Simulation summary

rev-vdW-DF2//r2SCAN+rVV10 gives initially clean wurtzite ZnO (10-10) with 0.7 O per nm² replaced by Br at 2 Br per O (1.34 nm² supercell) a change in vacuum level on surface modification, aligned to the potential in the slab interior of 0.22 eV. r2SCAN+rVV10 predicts that the hydroxylated monoclinic ZrO2(-111) surface bearing 4.5 bridging OH/nm², after 4.5 OH/nm² were substituted by Cl (1.33 nm² supercell) has a change in vacuum level on surface modification, aligned to the potential in the slab interior of 1.58 eV. rev-vdW-DF2//r2SCAN+rVV10 gives Si(110), with one H on each top Si atom, after adsorbing 3.2 HF per nm² (1.25 nm² cell) (remark: a rebuilt layer, which a real surface needn't reach; r2SCAN+rVV10 missed its lab check on level shifts) a change in vacuum level on surface modification, aligned to the potential in the slab interior of 0.39 eV. HSE06//r2SCAN+rVV10 gives initially bare a-Al2O3 with 7.2 HCl adsorbed per nm² (1.11 nm² supercell) (remark: a rebuilt layer, which a real surface needn't reach; one patch of a glass that a learned potential made) a change in vacuum level on surface modification, aligned to the potential in the slab interior of 2.08 eV. r2SCAN+rVV10 predicts that initially bare a-HfO2 with 7.5 HF adsorbed per nm² (1.20 nm² supercell) (remark: a rebuilt layer, which a real surface needn't reach; one patch of a glass that a learned potential made) has a change in vacuum level on surface modification, aligned to the potential in the slab interior of 0.39 eV. rev-vdW-DF2//r2SCAN+rVV10 gives β-Si3N4(0001) with 6.0 NH2 and 6.0 NH per nm², after replacing 4.0 NH2 per nm² by Br (1.50 nm² cell) a change in vacuum level on surface modification, aligned to the potential in the slab interior of 1.58 eV. r2SCAN+rVV10 gives the surface obtained from the bare (111) face of bixbyite-structured In2O3 by exchanging 1.7 O per nm² for 2 Cl apiece (1.78 nm² supercell) a change in vacuum level on surface modification, aligned to the potential in the slab interior of 0.62 eV. HSE06//r2SCAN+rVV10 gives initially bare Si0.5Ge0.5(100), with buckled dimers (p(2×2)), after adsorbing 4.9 Br per nm² (1.23 nm² supercell) (remark: one random arrangement of the alloy; r2SCAN+rVV10 missed its lab check on level shifts) a change in vacuum level on surface modification, aligned to the potential in the slab interior of 0.76 eV. r2SCAN+rVV10 predicts that hydroxylated α-quartz SiO2(0001) (9.7 geminal silanols per nm²) with 0.7 OH per nm² exchanged for F (1.44 nm² supercell) has a change in vacuum level on surface modification, aligned to the potential in the slab interior of 0.01 eV. HSE06//r2SCAN+rVV10 predicts that O-substituted monolayer MoS2 (5.7 S replaced per nm², 2 O per replaced S) (1.40 nm² supercell) (remark: a rebuilt layer, which a real surface needn't reach) has a change in vacuum level on surface modification, aligned to the potential in the slab interior of 1.94 eV. r2SCAN+rVV10 gives pristine rutile SnO2(110) after adsorption of 4.7 HCl/nm² (1.29 nm² supercell) (remark: sensitive to the slab's thickness) a change in vacuum level on surface modification, aligned to the potential in the slab interior of 0.01 eV. rev-vdW-DF2//r2SCAN+rVV10 predicts that AlN(10-10), with one NH2 on each top Al and one H on each top N, after replacing 4.3 NH2 per nm² by Cl (0.93 nm² supercell) has a change in vacuum level on surface modification, aligned to the potential in the slab interior of 0.64 eV. HSE06//r2SCAN+rVV10 gives amorphous InGaZnO4 with OH (rearranged, 6.9 HCl adsorbed per nm²) (1.16 nm² supercell) (remark: a rebuilt layer, which a real surface needn't reach; one patch of a glass that a learned potential made) a change in vacuum level on surface modification, aligned to the potential in the slab interior of 2.05 eV. rev-vdW-DF2//r2SCAN+rVV10 predicts that a hydroxyl-terminated MgO(111) slab (13.1 bridging OH/nm²) that has adsorbed 6.6 HF/nm² (0.92 nm² supercell) (remark: a rebuilt layer, which a real surface needn't reach) has a change in vacuum level on surface modification, aligned to the potential in the slab interior of 2.01 eV. HSE06//r2SCAN+rVV10 predicts that HF-modified GaN(0001) (3.8 HF adsorbed per nm², top Ga initially 75% OH-capped and 25% H2O-capped) (1.05 nm² supercell) (remark: a rebuilt layer, which a real surface needn't reach; the polar slab has an unscreened field; the starting surface has a lower form) has a change in vacuum level on surface modification, aligned to the potential in the slab interior of 0.69 eV. RPBE//r2SCAN+rVV10 predicts that OH-covered anatase TiO2(001) with 4.7 nm⁻² on-top OH, after one-for-one F-for-OH exchange of 1.6 OH nm⁻² (1.28 nm² supercell) (remark: a rebuilt layer, which a real surface needn't reach) has a change in vacuum level on surface modification, aligned to the potential in the slab interior of 0.36 eV. HSE06//r2SCAN+rVV10 predicts that InP(110) (initially clean) + 6.1 HF(ads) per nm² (1.47 nm² supercell) (remark: r2SCAN+rVV10 missed its lab check on level shifts) has a change in vacuum level on surface modification, aligned to the potential in the slab interior of 0.51 eV. r2SCAN+rVV10 gives F-adsorbed diamond(100) (θ = 23.7 F/nm², clean starting surface: 2×1, symmetric dimers) (1.01 nm² supercell) (remark: a rebuilt layer, which a real surface needn't reach; r2SCAN+rVV10's magnetism here may be an artefact; this method missed its lab check on level shifts) a change in vacuum level on surface modification, aligned to the potential in the slab interior of 1.75 eV. r2SCAN+rVV10 gives HCl-covered Ge(100), 1.6 molecules/nm² adsorbed on the clean p(2×2) buckled-dimer reconstruction (1.28 nm² supercell) (remark: this method missed its lab check on level shifts) a change in vacuum level on surface modification, aligned to the potential in the slab interior of 0.50 eV.